First-principles data

At the an optimally tuned hybrid (PBE-based) level, CaAsS3 in P21/c shows a tuned short-range exact-exchange mixing parameter of 28.6 % and a second central moment of the Wannier function used in the tuning procedure of 2.10 Å². According to r2SCAN+rVV10, the (1 1 -3) Hg2TeS surface in Cm has a surface energy per unit area of 0.29 J m⁻². At the DFT (r2SCAN) level, H at an interstitial site (H(i)) in Sc2Rh5Si in Pbam shows a H binding energy (one added atom) of 0.16 eV, a partial atomic volume of a single added H atom of 3.6 Å³ and a change in total magnetic moment of the cell on adding one H atom of 0.00 μ_B. According to DFT (r2SCAN), NaCaPd2Si in C2 has a computed VBM–CBM gap of 0.00 eV.